DFT results

Q: What does HSE06 (relaxed in HSE06) give for interstitial O in amorphous InGaZnO4 of low density (5.24 g/cm³) (at a site where it rests at charge 0 as a peroxide ion, with O bonded to Ga at 1.99 Å, In at 2.21 Å, and O bonded to Zn at 2.07 Å, In at 2.25 Å, Zn at 2.29 Å) (remark: a learned potential made the glass; not checked against measurements, and a related check on crystals missed; one site in one model; includes a lasting rearrangement of the glass; a lower form of another sort isn't counted)?
A: The (-1/-2) charge transition level below the CBM is 1.94 eV and the (-1/-2) charge transition level above the VBM is 0.61 eV.